Calculated properties

With r2SCAN+rVV10 with HSE06 band edges, we obtain for a Va_Te center in Ga₂S₂Te in I4₁md (remark: further charges may be stable) a unpaired electrons (charge +2) of 0.00, a unpaired electrons (charge 0) of 0.00, a unpaired electrons (charge -1) of 1 and a unpaired electrons (charge -2) of 0.00.